First-principles data

Within r2SCAN+rVV10, a Ga dangling bond back-bonded to three N atoms near the interface of Si3N4 on the polar faces of Al0.25Ga0.75N (0.6 Å into the Al0.25Ga0.75N from interface 1, the metal face, (0001), of Al0.25Ga0.75N against Si3N4, total charge 0, reaction: Ga-H + HF → Ga-F + H2) (remark: one path at one site in one model; the bonds that change differ from those named; the start was held apart, and is no minimum; not checked against measurements) is found to have an energy of reaction (final minus initial state) of -2.51 eV. Within r2SCAN-D4//ωB97X-D3(BJ), the gas-phase electron-impact dissociative ionization MoCl(OH) + e⁻ → Cl⁺ + Mo(OH) + 2e⁻ (remark: not checked against measurements) is found to have an Eth (thermochemical, 0 K) of 17.26 eV. Within r2SCAN+rVV10, the clean Ni(111) surface with adsorbed ethanol (non-dissociative adsorption, θ = 1.20 nm⁻²) is found to have a net atoms-in-molecules (Bader) charge on the adsorbate of 0.01 e, an adsorbate-induced work function change of -1.02 eV and an absolute Hirshfeld spin moment of the adsorbate of 0.02 μ_B. a 4-layer stack of BN in Ab Bc Ab Ba stacking (registry given bottom first, anions in caps) was studied in DFT-LDA (remark: not checked against measurements), where its vdW gap d_vdW between layers 1 and 2 from the bottom (atomic plane to atomic plane) equals 3.227 Å, its vdW gap d_vdW between layers 2 and 3 from the bottom (atomic plane to atomic plane) equals 3.228 Å and its vdW gap d_vdW between layers 3 and 4 from the bottom (atomic plane to atomic plane) equals 3.248 Å. polar orthorhombic (Pca21) ZrO2 with Ga on 12.5% of the cation sites and F on 6.25% of the anion sites (stress-free, one quasi-random Zr28Ga4O60F4 cell, lowest unconstrained path found for polarization reversal in 32 formula units) was studied in DFT (PBEsol) (remark: not checked against measurements; its saddle is one of uniform reversal), where its ferroelectric switching energy barrier equals 37.1 meV per formula unit. Within ωB97M-V//ωB97X-D3(BJ), the gas-phase dissociation IrCp(C2H4)(CO)⁺ → Ir(C2H4)(CO)⁺ + Cp (remark: not checked against measurements) is found to have a dissociation energy D_0 of 4.68 eV. Within r2SCAN-D4//ωB97X-D3(BJ), the gas-phase dissociative electron attachment e⁻ + AlCl2(NHtBu) → AlCl(NHtBu)⁻ + Cl (remark: not checked against measurements) is found to have an Eth (thermochemical, 0 K) of 3.46 eV. gaseous CoH2⁻ (triplet, anion of: cobalt dihydride) was studied in ωB97X-D3(BJ), where its ω_1 (harmonic, 4 modes in ascending order) equals 551 cm-1, its ω_2 (harmonic, 4 modes in ascending order) equals 552 cm-1, its ω_3 (harmonic, 4 modes in ascending order) equals 1393 cm-1 and its ω_4 (harmonic, 4 modes in ascending order) equals 1527 cm-1.